DFT results

At the HSE06+BSE level, Na2TlInBr4 (space group P2/m) (+1.5% uniaxial strain along [100]) shows an index of refraction at 589 nm (excitons included) of 2.304.
At the G0W0+BSE level, Mg2ZnO3 (space group P-6m2) (+2% biaxial strain in the (0001) plane) shows an index of refraction at 589 nm (excitons included) of 1.851.
According to HSE06+BSE, AlYO2S (space group #99) (on the lattice of BiAlO2S) has an index of refraction at 589 nm (excitons included) of 2.187.
According to G0W0+BSE, PbLaSbO6 (space group #149) (at 15 GPa) has an index of refraction at 589 nm (excitons included) of 1.980.
At the HSE06+BSE level, B1 BaO (+0.8% uniaxial strain along [001]) shows an index of refraction at 589 nm (excitons included) of 2.155. When unstrained BaO (Fm-3m) is measured, the refractive index is 1.883 (long-wavelength limit, n infinity).
According to HSE06+BSE, Sr4SiGeO8 (space group F222) has an index of refraction at 589 nm (excitons included) of 1.804.
According to G0W0+BSE, Li2H4O2BrI (space group #25) (+1% uniaxial strain along [001]) has an index of refraction at 589 nm (excitons included) of 1.811.
According to HSE06+BSE, InGaK2O4 (space group #10) has an index of refraction at 589 nm (excitons included) of 1.991.